Task: estimate the DFT-r2SCAN result for monoclinic ordered V₃W₀.₅Mo₁.₅ (space group P2₁/m).
Answer: net magnetic moment 0.1 μB/atom

As measured, Fe0.5Cu0.5Cr2S4 (alloy, cation-ordered spinel, F-43m) has a saturation moment per atom of 0.247 μB (298 K, room temperature, not low-temperature saturation, vibrating sample magnetometer).
Task: estimate the DFT-r2SCAN result for thiospinel CuFeCr₄S₈.
Answer: net magnetic moment 0.5 μB/atom

Q: What does r2SCAN+U give for Ni2GaO4 (space group Fd-3m)?
A: The net magnetic moment is 0.4 μB/atom.

Task: estimate the r2SCAN+U result for monoclinic cesium lanthanum cobalt oxide (CsLaCoO₄) (space group P2₁/m).
Answer: net magnetic moment 0.0 μB/atom